DFT results

formula	space group	method	In-5s N(EF) per eV per In atom	In-5p N(EF) per eV per In atom	Ga-4s N(EF) per eV per Ga atom	Ga-4p N(EF) per eV per Ga atom	Sn-5s N(EF) per eV per Sn atom	Sn-5p N(EF) per eV per Sn atom
Ga2InSn4	Cmmm	r²SCAN	0.14	0.25	0.066	0.31	0.069	0.46